When a neutral Al-site vacancy (next to 8 Al, 3 Nb and 1 W) in TiNb<sub>2</sub>WAl<sub>12</sub> (Cmm2, no. 35) (cell size N<sub>atoms</sub> = 48) is calculated with DFT-r2SCAN, the average outward relaxation of the first-neighbor shell around the defect is -0.024 Å and the max. displacement of host atoms is 0.082 Å.

When Sc<sub>4</sub>In<sub>2</sub>AlN<sub>7</sub> (Imm2, no. 44) is calculated with RS-DDH+SOC, the calculated largest E<sub>g</sub> near the Fermi energy is 2.268 eV and the calculated highest occupied to lowest unoccupied eigenvalue gap is 2.268 eV.

When Sc<sub>4</sub>AsTe<sub>4</sub> (I4/m, no. 87) is calculated with r2SCAN+SOC, the formation energy is -1.40 eV/atom.

When CsK2Cr3Te6 (C2/m) is calculated with vdW-DF-cx (remark: doubtful: it includes the strain energy of another functional's geometry), the formation energy is -0.55 eV/atom.

We ran vdW-DF-cx on a neutral Cl-site vacancy (site 2 of 2) in Cs<sub>2</sub>IrFCl<sub>5</sub> (I4mm, no. 107) (36-atom cell, chemical potentials of the pure elements) (remark: doubtful: it includes the strain energy of another functional's geometry) and found that its formation enthalpy is 2.36 eV.

We ran revTPSS on NbRhAl<sub>2</sub> (Cmmm, no. 65) and found that its DOS within ~0.4 eV of E<sub>F</sub> is 0.385 states/eV per atom.

We ran OFR2 on ZrIrAs (Imm2, no. 44) and found that its DOS within ~0.2 eV of E<sub>F</sub> is 0.375 states/eV per atom.

We ran SevenNet-l3i5 (machine-learned potential) on F substituting for O in Sr2TiOsO6 (Fm-3m) (1 in 18) and found that its energy of substitution is -0.51 eV.

We ran DFT-PBEsol on a neutral K-site vacancy (12-fold site) in gamma-dipotassium carbonate (cell size N<sub>atoms</sub> = 24) and found that its total spin moment per cell is 1 μ_B and its largest single-site spin moment (m<sub>max</sub>) is 0.083 μ_B.

When NaTmS<sub>2</sub>O<sub>8</sub> (P2<sub>1</sub>/m, no. 11) is calculated with DFT-r2SCAN, the magnetic moment is 0.17 μB/atom.

We ran WC on a substitutional Te impurity at the Br site (next to 2 Ca) in Rb<sub>2</sub>CaBr<sub>4</sub> (C2/m, no. 12) (1/20 substitution) and found that its total spin moment per cell is 1 μ_B and its largest single-site spin moment (m<sub>max</sub>) is 0.822 μ_B.

We ran DFT-PBEsol on the (010) surface of YNb2O6 (C2/m) (7.6 Å film) and found that its E<sub>vac</sub> − E<sub>CBM</sub> is 3.45 eV.

When a substitutional C impurity at the O site (site 1 of 2) in Cu<sub>4</sub>O<sub>3</sub> (I4<sub>1</sub>/amd, no. 141) (1/12 substitution) is calculated with DFT-r2SCAN, the energy of substitution is 4.39 eV.

When a substitutional Ga impurity at the Si site in V<sub>3</sub>Si (trivanadium silicide) (C2, no. 5) (1/8 substitution) is calculated with DFT-r2SCAN, the cell length a is 10.52 Å, the lattice constant b is 9.375 Å, the c is 4.850 Å, the ⟨d⟩ from the doped site to its 8 NNs is 2.513 Å and the relative change in volume per atom is 0.619 %.

We ran HISS on the (11-20) Zr<sub>2</sub>N<sub>2</sub>Te surface (P6<sub>3</sub>/mmc, no. 194) (film thickness 7.3 Å) and found that its calculated bandgap energy is 1.69 eV.

When a (0001) film of CoPd (about 8 Å thick ({111} on the underlying cubic axes), with Ag for the outermost Pd) is calculated with DFT-PBEsol, the magnetic moment is 0.86 μB/atom.

We ran SG4 on a neutral Sb-site vacancy (site 3 of 3) in AgSn<sub>2</sub>Sb<sub>3</sub> (Cc, no. 9) (cell size N<sub>atoms</sub> = 36) and found that its DOS within ~0.4 eV of E<sub>F</sub> is 0.246 states/eV per atom.

We ran DFT-PBEsol on the (11-20) Rb<sub>4</sub>SSe surface (R-3m, no. 166) (film thickness 11.0 Å) and found that its E<sub>vac</sub> − E<sub>CBM</sub> is 1.67 eV.

We ran HISS+SOC on a (010)-oriented surface of LaInO<sub>3</sub> (lanthanum indate) (P2<sub>1</sub>/m, no. 11) (film thickness 8.2 Å) and found that its calculated bandgap energy is 4.71 eV.

When a substitutional Bi impurity at the Mg site in CaTi2O4-type magnesium aluminate (1/10 substitution) is calculated with DFT (LDA) (remark: doubtful: it includes the strain energy of another functional's geometry), the energy of substitution is 9.52 eV.

When BeCdSe<sub>2</sub> (P-4m2, no. 115) is calculated with DD-RSH-CAM, the calculated largest E<sub>g</sub> near the Fermi energy is 2.879 eV and the calculated highest occupied to lowest unoccupied eigenvalue gap is 2.879 eV.

We ran DD-PBE0 on As substituting for Se (site 2 of 5) in Cd8S3Se5 (P3m1) (1 in 15) and found that its calculated highest occupied to lowest unoccupied eigenvalue gap is 0.000 eV.

When the (001) LiGdO<sub>2</sub> surface (Pnma, no. 62) (film thickness 7.9 Å) is calculated with DFT-r2SCAN, the E<sub>vac</sub> − E<sub>CBM</sub> is 2.13 eV.

We ran r2SCAN+SOC on HfZrCS (P-6m2, no. 187) and found that its DOS within ~0.4 eV of E<sub>F</sub> is 0.210 states/eV per atom.

When the (001) Mg<sub>5</sub>YAg<sub>6</sub> surface (P2/m, no. 10) (film thickness 14.2 Å) is calculated with OFR2, the work function Φ is 4.05 eV.

We ran PET-OMat-S (machine-learned potential) on a neutral As-site vacancy (next to 3 Ga and 1 In) in InGa<sub>3</sub>N<sub>2</sub>As<sub>2</sub> (P3m1, no. 156) (32-atom cell, chemical potentials of the pure elements) and found that its formation enthalpy is -0.46 eV.

When Zr<sub>4</sub>C<sub>2</sub>TeSe (P-6m2, no. 187) is calculated with r2SCAN+SOC, the DOS within ~0.2 eV of E<sub>F</sub> is 0.215 states/eV per atom.

We ran BEEF-vdW on a neutral Te-site vacancy (next to 1 Cr and 3 Cu) in BaCuCrTe<sub>3</sub> (P2<sub>1</sub>/m, no. 11) (cell size N<sub>atoms</sub> = 24) and found that its calculated largest E<sub>g</sub> near the Fermi energy is 0.275 eV and its calculated highest occupied to lowest unoccupied eigenvalue gap is 0.275 eV.

When Fe<sub>2</sub>PtNi (I4/mmm, no. 139) is calculated with DFT-r2SCAN, the cell length a is 3.689 Å and the c is 7.400 Å.

When CaMnIrO<sub>4</sub> (P2/m, no. 10) is calculated with rSCAN, the calculated bandgap energy is 0.00 eV.

When the (0001) surface of Sc4IrNi2 (R-3m) (14.4 Å film) is calculated with mBEEF, the work function Φ is 2.71 eV.

When a substitutional In impurity at the Be site in wurtzite beryllium oxide (P6<sub>3</sub>mc, no. 186) (1/18 substitution) is calculated with DFT (LDA) (remark: doubtful), the total spin moment per cell is 0.250 μ_B and the largest single-site spin moment (m<sub>max</sub>) is 0.055 μ_B.